Calculated properties

Formula & Symmetry & Method & Result \\
\hline
tetragonal In4 Mg3 Sc1 & I4/mmm, No. 139 & DFT (r2SCAN) & average Bader volume of Sc 13.8 Å³; average Bader volume of Mg 7.8 Å³; average Bader volume of In 35.2 Å³ \\
orthorhombic Ga2 Mn1 Mo1 O8 & Cmmm, No. 65 & r²SCAN+U & average Bader volume of Mn 6.8 Å³; average Bader volume of Ga 6.9 Å³; average Bader volume of Mo 8.3 Å³; average Bader volume of O 11.6 Å³ \\
monoclinic Cd1 Cl5 Mn1 Rb1 & C2/c, No. 15 & r²SCAN+U+rVV10 & average Bader volume of Rb 27.9 Å³; average Bader volume of Cd 16.1 Å³; average Bader volume of Mn 14.3 Å³; average Bader volume of Cl 33.4 Å³ \\
monoclinic indium orthotantalate & C2/m, No. 12 & DFT (r2SCAN) & average Bader volume of In 12.4 Å³; average Bader volume of Ta 9.6 Å³; average Bader volume of O 15.4 Å³ \\
monoclinic Rb2 Sn2 Te3 & C2/c, No. 15 & r²SCAN+rVV10 & average Bader volume of Rb 30.3 Å³; average Bader volume of Sn 30.8 Å³; average Bader volume of Te 49.7 Å³ \\
Ta3MoMn2 & P4/mmm & DFT (r2SCAN) & average Bader volume of Ta 14.9 Å³; average Bader volume of Mo 17.1 Å³; average Bader volume of Mn 14.2 Å³ \\
orthorhombic Ca1 Ni2 Si1 & Cmcm, No. 63 & DFT (r2SCAN) & average Bader volume of Ca 14.4 Å³; average Bader volume of Ni 18.1 Å³; average Bader volume of Si 16.1 Å³ \\
triclinic Au1 Nb1 V1 & P-1, No. 2 & DFT (r2SCAN) & average Bader volume of Nb 16.4 Å³; average Bader volume of V 12.9 Å³; average Bader volume of Au 19.9 Å³ \\
hexagonal Al1 Mg14 Si1 & P-6m2, No. 187 & DFT (r2SCAN) & average Bader volume of Mg 11.6 Å³; average Bader volume of Al 54.6 Å³; average Bader volume of Si 46.0 Å³ \\
tetragonal Ge2 Pd1 Ru1 Y1 & I-4m2, No. 119 & DFT (r2SCAN) & average Bader volume of Y 15.7 Å³; average Bader volume of Ru 19.1 Å³; average Bader volume of Pd 18.5 Å³; average Bader volume of Ge 17.6 Å³ \\
orthorhombic Co3 Zn1 Zr4 & Pmm2, No. 25 & DFT (r2SCAN) & average Bader volume of Zr 15.2 Å³; average Bader volume of Co 18.8 Å³; average Bader volume of Zn 18.9 Å³ \\
cubic H6 Na1 Sr2 Tc1 & Fm-3m, No. 225 & DFT (r2SCAN) & average Bader volume of Na 8.2 Å³; average Bader volume of Sr 18.8 Å³; average Bader volume of Tc 18.7 Å³; average Bader volume of H 9.3 Å³ \\
HfCo5 & P6/mmm & DFT (r2SCAN) & average Bader volume of Hf 13.8 Å³; average Bader volume of Co 12.5 Å³ \\
cubic Co1 Mn1 Ru1 Ta1 & F-43m, No. 216 & DFT (r2SCAN) & average Bader volume of Ta 13.5 Å³; average Bader volume of Mn 11.0 Å³; average Bader volume of Co 13.4 Å³; average Bader volume of Ru 18.4 Å³ \\
tetragonal Co5 Ir4 & I4/mmm, No. 139 & DFT (r2SCAN) & average Bader volume of Co 10.0 Å³; average Bader volume of Ir 15.8 Å³ \\
tetragonal Co1 Ga5 Ho1 & P4/mmm, No. 123 & DFT (r2SCAN) & average Bader volume of Ho 15.4 Å³; average Bader volume of Co 13.9 Å³; average Bader volume of Ga 17.6 Å³ \\